{"compound": "SnZn2Te2Se2", "space_group": "P2", "system": "at 4 GPa", "method": "N12", "lowest optical phonon at the zone centre (negative if imaginary) [cm⁻¹]": 49.67}
{"compound": "HfW3B4", "space_group": "Pmm2", "method": "PET-OMAD-S (machine-learned potential)", "bulk modulus [GPa]": 276}